When La2O6SnSr (space group R-3) is calculated with SevenNet-l3i5 (machine-learned potential), the mean atomic volume is 16.2 Å^3/atom.

We ran HSE12s on FeTi2 (space group Cmcm) and found that its mean atomic volume is 14.1 Å^3/atom.

We ran DFT (PBEsol) on stannite-type CdCu2S4Sn and found that its mean atomic volume is 20.7 Å^3/atom.

We ran DFT (PBEsol) on Pt2Ru4TaW (space group I4/mmm) and found that its mean atomic volume is 14.4 Å^3/atom.

We ran vdW-DF-C09 on HfO4Zr (space group I-4m2) ((001) in-plane biaxial strain of -1.5%) and found that its mean atomic volume is 14.0 Å^3/atom.

When BeCN2 (space group I-4m2) (external pressure of 2.5 GPa) is calculated with DFT (PBEsol), the mean atomic volume is 9.2 Å^3/atom.

When AuCl3Cs2K2 (space group P4/mmm) is calculated with N12-SX, the mean atomic volume is 39.9 Å^3/atom.

We ran DFT (r2SCAN) on MgSSe4Zn4 (space group R3m) and found that its mean atomic volume is 22.7 Å^3/atom.

When AuIRb2 (space group R3m) is calculated with DFT (PBEsol), the mean atomic volume is 44.6 Å^3/atom.

When YAuLi (space group Cm) is calculated with r2SCAN+SOC, the mean atomic volume is 20.4 Å^3/atom.

We ran r2SCAN+rVV10 on Cu2In (space group Fd-3m) and found that its mean atomic volume is 14.4 Å^3/atom.

We ran SCAN on MgHgSe2 (space group I-42d) and found that its mean atomic volume is 27.5 Å^3/atom.

We ran hybrid DFT (HSE06) on HfReS8Sn2 (space group C2/m) and found that its mean atomic volume is 23.1 Å^3/atom.

We ran DFT (PBEsol) on Cd2Mg2STe3 (space group Cm) ((001) in-plane biaxial strain of -2.4%) and found that its mean atomic volume is 30.3 Å^3/atom.

We ran hybrid DFT (HSE06) on AuCu4Hf (space group F-43m) (external pressure of 2 GPa) and found that its mean atomic volume is 13.8 Å^3/atom.

We ran DFT (r2SCAN) on AlNbO4 (space group I-4m2) and found that its mean atomic volume is 11.4 Å^3/atom.

We ran vdW-DF3-opt1 on CaO2 (space group Immm) and found that its mean atomic volume is 12.5 Å^3/atom.

We ran hybrid DFT (HSE06) on CaLaRu2Sn2 (space group P4mm) ((001) in-plane biaxial strain of +1.5%) and found that its mean atomic volume is 24.9 Å^3/atom.

When B2PSb (space group R3m) is calculated with r2SCAN+rVV10, the mean atomic volume is 14.8 Å^3/atom.

We ran DFT (PBEsol) on FeV3 (space group Pm-3n) ((001) in-plane biaxial strain of -0.75%) and found that its mean atomic volume is 12.0 Å^3/atom.

When GaInSe2Te (space group Cm) ((001) in-plane biaxial strain of -0.75%) is calculated with r2SCAN+D3(BJ), the mean atomic volume is 27.6 Å^3/atom.

We ran SevenNet-0 (machine-learned potential) on CdIn2O6Zn2 (space group R3m) ((11-20) in-plane biaxial strain of -3%) and found that its mean atomic volume is 13.7 Å^3/atom.

We ran MACE-MPA-0 (machine-learned potential) on ReNi8 (space group I4/mmm) and found that its mean atomic volume is 11.3 Å^3/atom.

We ran vdW-DF3-opt1 on GeSbTe3 (space group R3m) (-2.4% uniaxial strain along [1-100]) and found that its mean atomic volume is 29.4 Å^3/atom.